Calculated properties

Calculations on Zr at the Σ7 (321)[-111] symmetric tilt grain boundary in bcc Mo (one solute atom per 0.93 nm²) with r2SCAN (remark: not checked against measurements) yield an E$_{seg}$^FS (substitutional site in bulk Mo → most stable site on either fracture surface, negative = bound) of -1.04 eV.

With r2SCAN, we obtain for the Al impurity at the Mo(110)/bcc-Ta(110) coincidence-site-lattice interface (one solute atom per 0.63 nm², matched at 9:8 surface cells, rotated by 19.5°, Ta strained by 1.1% and 1.1%) (remark: not checked against measurements; an idealized interface, with no sites tried inside the Ta; an atom of the conductor has entered the other material) a ΔE$_{seg}$ (free surface) for a solute moving from a bulk Mo substitutional site onto the Mo fracture surface, negative if bound of -0.87 eV.

Calculations on interfacial F in the Mo(110)/N-TiN(111) coincidence interface (N-terminated TiN) (one solute atom per 0.98 nm², matched at 14:13 surface cells, rotated by 0.8°, TiN strained by 0.2% and -2.7%) with r2SCAN (remark: not checked against measurements; an idealized interface, with no sites tried inside the TiN; the fracture surfaces are metastable) yield a ΔE$_{seg}$ (free surface) for a solute moving from a bulk Mo substitutional site onto the Mo fracture surface, negative if bound of -5.87 eV.

Calculations on Ta at the coincidence interface of Mo(110) with Ta-terminated WC-type TaN(0001) (one solute atom per 1.05 nm², matched at 15:14 surface cells, rotated by 0.4°, TaN strained by 1.4% and -0.7%) with r2SCAN (remark: not checked against measurements; an idealized interface, with no sites tried inside the TaN; the host has moments that may be an artifact) yield a ΔE$_{seg}$ (free surface) for a solute moving from a bulk Mo substitutional site onto the Mo fracture surface, negative if bound of 0.00 eV.

With r2SCAN, we obtain for Al segregant at the coincidence interface between Mo(110) and β-Si$_{3}$N$_{4}$(0001) (one solute atom per 1.05 nm², matched at 15:2 surface cells, rotated by 19.5°, Si3N4 strained by 3.6% and 1.5%) (remark: not checked against measurements; an idealized interface, with no sites tried inside the Si3N4; the fracture surfaces are metastable; may not be fully relaxed; includes a transfer of charge that parted faces wouldn't have) a surface segregation energy E$_{seg}$^surf relative to substitution in bulk Mo, solute on the Si$_{3}$N$_{4}$ fracture surface (negative if bound) of -2.87 eV.